Computed values

DFT-HSE06 run on Fr(NH3)2NH2 (C222_1, #20) finished: computed band gap = 3.38 eV